calcite-type ScBO₃ in R3̄c, #167; r²SCAN; mass density 3.44 g cm⁻³; decomposition energy ΔE_d (compound minus competing phases) -18 meV/atom; atomization energy per atom 7.02 eV per atom [observed: density = 3.45 g/cm³ (calcite type)]